Calculated properties

## gaseous AlMe2(nPr), name: dimethyl(propyl)aluminium
G0W0@ωB97X-D3(BJ)//ωB97X-D3(BJ) results
remark: not checked against measurements
binding energy of occupied level 8 (counted from the highest, with levels of like energy grouped): 13.8 eV
binding energy of occupied level 9 (counted from the highest, with levels of like energy grouped): 15.1 eV
binding energy of occupied level 10 (counted from the highest, with levels of like energy grouped): 15.6 eV
binding energy of occupied level 11 (counted from the highest, with levels of like energy grouped): 19.2 eV
binding energy of occupied level 12 (counted from the highest, with levels of like energy grouped): 21.7 eV
binding energy of occupied level 13 (counted from the highest, with levels of like energy grouped): 24.6 eV

## gaseous ZnMe(Me-amd), name: (N,N'-dimethylacetamidinato)(methyl)zinc
G0W0@ωB97X-D3(BJ)//ωB97X-D3(BJ) results
remark: not checked against measurements
binding energy of occupied level 8 (counted from the highest, with levels of like energy grouped): 14.4 eV
binding energy of occupied level 9 (counted from the highest, with levels of like energy grouped): 14.7 eV
binding energy of occupied level 10 (counted from the highest, with levels of like energy grouped): 15.2 eV
binding energy of occupied level 11 (counted from the highest, with levels of like energy grouped): 15.5 eV
binding energy of occupied level 12 (counted from the highest, with levels of like energy grouped): 15.8 eV
binding energy of occupied level 13 (counted from the highest, with levels of like energy grouped): 15.8 eV

## gaseous SbF2Cl, name: chlorodifluoroantimony
G0W0@ωB97X-D3(BJ)//ωB97X-D3(BJ) results
remark: not checked against measurements
binding energy of occupied level 8 (counted from the highest, with levels of like energy grouped): 16.4 eV
binding energy of occupied level 9 (counted from the highest, with levels of like energy grouped): 19.6 eV
binding energy of occupied level 10 (counted from the highest, with levels of like energy grouped): 25.5 eV
binding energy of occupied level 11 (counted from the highest, with levels of like energy grouped): 36.3 eV